First-principles data

Formula  Case  Theory  Remark  Result
amorphous HfO₂ with 6.7 OH per 100 Å² of surface  reaction Si2H6 → SiH2(SiH3)* + H*, simulation cell cross-section 1.19 nm²  r2SCAN+rVV10  not checked against measurements; one patch of a glass that a learned potential made; other bonds change too  reaction energy (from the separated reactants to the adsorbed products, with the surface annealed) -0.07 eV
bare Ru(0001) surface  reaction Ru(EtCp)2 → C14H17Ru* + H* (by C-H scission; Ru(EtCp)2 = bis(ethylcyclopentadienyl)ruthenium) at a full inhibitor layer of 1-hexene (bound by BuCHCH2 → C6H11* + ½ H2; 4.4 per nm²), less one molecule per cell,, simulation cell cross-section 1.57 nm²  rev-vdW-DF2//r2SCAN+rVV10  not checked against measurements; an unconfirmed saddle  transition-state energy (relative to the separated reactants) 0.01 eV; activation barrier (from the adsorbed state) 0.89 eV; shift of the transition-state energy by the inhibitor (inhibited less uninhibited surface, each at its best site) 1.85 eV
amorphous Si₃N₄ surface with 4.3 NH₂ nm⁻² and 4.3 NH nm⁻²  Si(NCO)4 adsorbed, simulation cell cross-section 1.16 nm²  r2SCAN+rVV10  one patch of a glass that a learned potential made; the slab has a lower form  shortest distance from the molecule's O to the surface's H 2.14 Å; net Bader charge of the adsorbed molecule -0.06 e
wurtzite CoO(0001) with 5.7 bridging OH per nm² (a model of native cobalt oxide)  reaction O-H* + RuCpEt(CO)2 → O-RuEt(CO)2* + CpH (RuCpEt(CO)2 = dicarbonyl(cyclopentadienyl)(ethyl)ruthenium), 10 Pa gas pressure, 1.40 nm² cell  transition-state theory on HSE06-D3(BJ)//r2SCAN+rVV10  r2SCAN+rVV10 missed its lab check on sticking probabilities  log10 of the net rate per site in s⁻¹, ignoring competing reactions (150 °C) -14.1; log10 of the net rate per site in s⁻¹, ignoring competing reactions (250 °C) -11.8; log10 of the net rate per site in s⁻¹, ignoring competing reactions (350 °C) -10.2; log10 of the net rate per site in s⁻¹, ignoring competing reactions (450 °C) -9.0
wurtzite ZnO(0001) surface hydroxylated with 5.6 OH/nm² at bridging sites  reaction MoO2Cl2 → MoO2Cl* + Cl* at a full inhibitor layer of (dimethylamino)trimethylsilane (bound by SiMe3(NMe2) + H* → SiC3H9* + C2H7N; 2.8 per nm²), simulation cell cross-section 1.44 nm²  rev-vdW-DF2//r2SCAN+rVV10  not checked against measurements; the polar slab has an unscreened field; the top may be a constrained point on the way into the layer  transition-state energy (relative to the separated reactants) 0.60 eV; shift of the transition-state energy by the inhibitor (inhibited less uninhibited surface, each at its best site) 3.55 eV
bare Pt(111) surface  H2 adsorbed on a full inhibitor layer of butanethiol (bound by BuSH → C4H9S* + ½ H2; 5.4 per nm²), simulation cell cross-section 1.67 nm²  optB88-vdW//r2SCAN+rVV10  r2SCAN+rVV10 missed its lab check on layers' densities and losses; the reference surface relaxed to a lower form  molecular adsorption energy (negative if bound) -0.05 eV
pristine TiN(100)  reaction [C3H3N2]* + Ru(EtCp)2 → EtCp* + [C3H3N2]Ru(EtCp)* (Ru(EtCp)2 = bis(ethylcyclopentadienyl)ruthenium) at a full inhibitor layer of imidazole (bound by imidazole → C3H3N2* + ½ H2; 3.9 per nm²), 10 Pa gas pressure, 1.78 nm² cell  transition-state theory on r2SCAN+rVV10  not checked against measurements; from a constrained structure, not a true saddle; other bonds change too; the product can fall back, so it assumes a further step that takes 1 s; with estimated vibrations  log10 of the net rate per site in s⁻¹, ignoring competing reactions (150 °C) -10.1; log10 of the net rate per site in s⁻¹, ignoring competing reactions (250 °C) -9.2; log10 of the net rate per site in s⁻¹, ignoring competing reactions (350 °C) -9.9
amorphous MoO3 with 4.1 OH per nm² (a model of molybdenum's native oxide)  MoCl5 adsorbed on a full inhibitor layer of pyridine (bound by pyridine → C5H4N* + H*; 2.0 per nm²), 1.46 nm² cell, gas at 10 Pa  transition-state theory on rev-vdW-DF2//r2SCAN+rVV10  not checked against measurements; its electronic state is in doubt; one patch of a glass that a learned potential made; with estimated vibrations  log10 of the equilibrium fractional coverage by the intact molecule, ignoring reactions (400 °C) -0.2
bare W(110) surface  reaction C4H9S* + NH3 → BuSH + NH2* at a full inhibitor layer of butanethiol (bound by BuSH → C4H9S* + ½ H2; 6.1 per nm²), 10 Pa gas pressure, 1.48 nm² cell  transition-state theory on r2SCAN+rVV10  this method missed its lab check on layers' densities and losses; includes a rearrangement of the surface; the loss may only thin the layer  log10 of the net rate per site in s⁻¹, ignoring competing reactions (150 °C) -13.3; log10 of the net rate per site in s⁻¹, ignoring competing reactions (250 °C) -10.1; log10 of the net rate per site in s⁻¹, ignoring competing reactions (350 °C) -8.3; log10 of the net rate per site in s⁻¹, ignoring competing reactions (450 °C) -7.0
SiOCH, modeled as methylated amorphous SiO₂ with 2.8 Si-CH₃ and 1.4 OH per nm²  reaction O-H* + Ni(dmap)2 → O-Ni(dmap)* + Hdmap (Ni(dmap)2 = bis(1-dimethylamino-2-propoxo)nickel) at a full inhibitor layer of (dimethylamino)trimethylsilane (bound by SiMe3(NMe2) + H* → SiC3H9* + C2H7N; 0.7 per nm²), 10 Pa gas pressure, 1.45 nm² cell  transition-state theory on HSE06-D3(BJ)//r2SCAN+rVV10  not checked against measurements; an unconfirmed saddle; one patch of a glass that a learned potential made; the slab may have a lower form; with estimated vibrations  log10 of the net rate per site in s⁻¹, ignoring competing reactions (150 °C) 0.7; log10 of the net rate per site in s⁻¹, ignoring competing reactions (250 °C) 1.0; log10 of the net rate per site in s⁻¹, ignoring competing reactions (350 °C) 0.9
bare Cu(111) surface  dicarbonyl(cyclopentadienyl)(ethyl)ruthenium adsorbed on a full inhibitor layer of butanethiol (bound by BuSH → C4H9S* + ½ H2; 6.1 per nm²), simulation cell cross-section 1.48 nm²  r2SCAN+rVV10  not checked against measurements  molecular adsorption energy (negative if bound) -0.39 eV
H-covered Si₀.₅Ge₀.₅(100)-(2×1) in which both atoms of every dimer carry one H each  reaction Si-H* + SiH3Cl → Si-SiH3* + HCl, 10 Pa gas pressure, 1.22 nm² cell  transition-state theory on r2SCAN+rVV10  this method missed its lab check on sticking probabilities; one random arrangement of the alloy; with estimated vibrations  log10 of the prefactor of the reaction from the adsorbed state in s⁻¹ (250 °C) 12.8; log10 of the rate constant of the reaction from the adsorbed state in s⁻¹ (250 °C) -4.3
adsorbate-free (111) surface of CoSi₂ whose outermost trilayer is Si-Co-Si  reaction MoCl5 → MoCl4* + Cl* at a full inhibitor layer of aniline (bound by aniline → C6H6N* + H*; 3.6 per nm²), simulation cell cross-section 1.10 nm²  r2SCAN+rVV10  not checked against measurements; an unconfirmed saddle  transition-state energy (relative to the separated reactants) -0.87 eV; shift of the transition-state energy by the inhibitor (inhibited less uninhibited surface, each at its best site) 2.39 eV
hydroxylated monoclinic ZrO2(-111), with 4.5 bridging OH per nm², carrying the product of O-H* + MoCp2H2 → O-MoH2(C5H5)* + CpH  reaction MoH2(C5H5)* + H2 → MoH3* + CpH, simulation cell cross-section 1.33 nm²  r2SCAN+rVV10  not checked against measurements  reaction energy (from the separated reactants to the adsorbed products) 0.11 eV; reaction energy (from the separated reactants to the separated products) 1.74 eV; desorption energy of the gaseous product 1.63 eV
bare Mo(110) surface  MoO2Cl2 adsorbed on a full inhibitor layer of hexanethiol (bound by HexSH → C6H13S* + ½ H2; 5.9 per nm²), simulation cell cross-section 1.54 nm²  optB88-vdW//r2SCAN+rVV10  not checked against measurements; it binds more strongly between the inhibitors  molecular adsorption energy (negative if bound) -0.70 eV
amorphous Al2O3 with 7.2 OH per nm²  reaction O-[C3H9Si]* + InCp → O-In* + [C3H9Si]C5H5 (InCp = (cyclopentadienyl)indium) at a full inhibitor layer of (dimethylamino)trimethylsilane (bound by SiMe3(NMe2) + H* → SiC3H9* + C2H7N; 2.7 per nm²), 1.11 nm² cell, gas at 10 Pa  transition-state theory on ωB97M-V//r2SCAN+rVV10  not checked against measurements; an unconfirmed saddle; one patch of a glass that a learned potential made; the slab has a lower form; with estimated vibrations  log10 of the net rate per site in s⁻¹, ignoring competing reactions (150 °C) -21.3; log10 of the net rate per site in s⁻¹, ignoring competing reactions (250 °C) -17.1; log10 of the net rate per site in s⁻¹, ignoring competing reactions (350 °C) -14.3